Within r2SCAN+rVV10, W5Si3(110) (I4/mcm)/Si(111) (Fd-3m) is found to have a shortest interatomic distance across the interface of 2.31 Å and a dipole-induced potential shift at the interface of 0.0404 eV.
HgCdTe2(100) (P-4m2) [zincblende (110)]/PbZrO3(100) (Pbam) was studied in r2SCAN+rVV10, where its interface separation energy equals 0.355 J/m^2, its shortest interatomic distance across the interface equals 2.21 Å and its dipole-induced potential shift at the interface equals 0.424 eV.
Within r2SCAN+rVV10, RbO(011) (Immm)/GaSe(0001) (P-6m2) is found to have an interface separation energy of 0.250 J/m^2, a shortest interatomic distance across the interface of 3.44 Å and a dipole-induced potential shift at the interface of -2.10 eV.
an Ag(110) (Fm-3m) contact on Ca3SiO(100) (Pnma) was studied in r2SCAN+rVV10 with HSE06 band edges (remark: this method failed a lab check: a barrier's change between two metals on one substrate), where its φ_Bn equals 0.705 eV and its φ_Bp equals -0.152 eV.
Within r2SCAN+rVV10 with HSE06 band edges, P63/mmc Tm(10-10) on P4/nmm PrSF(001) (remark: this method failed a lab check: a barrier's change between two metals on one substrate; 4f levels left out) is found to have a φ_Bn of -0.325 eV and a φ_Bp of 2.40 eV.
a PtSi/InAs(001) stack was studied in r2SCAN with HSE06 band edges (remark: this method failed a lab check: a barrier's change between two contacts on one III–V crystal; this method failed a lab check: a barrier's change between two nitrides or other such compounds on Si or Ge), where its φ_Bn equals -0.379 eV and its φ_Bp equals 0.629 eV.
Within r2SCAN+rVV10, MgO(100) (Fm-3m)/SrS(100) (Fm-3m) is found to have an interface separation energy of 0.396 J/m^2, a shortest interatomic distance across the interface of 2.93 Å and a dipole-induced potential shift at the interface of 0.0717 eV.
Within HSE06 with spin–orbit coupling, Zn0.125Cd0.875Te/MgSe0.125Te0.875 on Zn0.25Cd0.75Te(001) is found to have a conduction band offset E_c(MgSe0.125Te0.875) − E_c(Zn0.125Cd0.875Te) of 0.797 eV, a valence band offset E_v(Zn0.125Cd0.875Te) − E_v(MgSe0.125Te0.875) of 0.753 eV, a calculated bandgap of Zn0.125Cd0.875Te of 1.30 eV and a calculated bandgap of MgSe0.125Te0.875 of 2.85 eV.
GeSb2Te4(0001) (R-3m)/BiOF(001) (P4/nmm) was studied in r2SCAN+rVV10, where its interface separation energy equals 0.313 J/m^2, its shortest interatomic distance across the interface equals 3.41 Å and its dipole-induced potential shift at the interface equals -0.0930 eV.
Ir(110) (Fm-3m)/CdTe(110) (F-43m) was studied in r2SCAN+rVV10, where its shortest interatomic distance across the interface equals 2.64 Å and its dipole-induced potential shift at the interface equals 0.931 eV.
double-layer AgAlP2Se6 was studied in r2SCAN+rVV10 (remark: this method failed a lab check: work of separation), where its separation work equals 0.253 J/m^2.
Ca3Ti2O7(100) (Cmc2_1)/ZnSe(110) (F-43m), lattice match 2 was studied in r2SCAN+rVV10 with HSE06 band edges, where its valence band offset E_v(Ca3Ti2O7) − E_v(ZnSe) equals -2.25 eV and its conduction band offset E_c(Ca3Ti2O7) − E_c(ZnSe) equals -0.557 eV.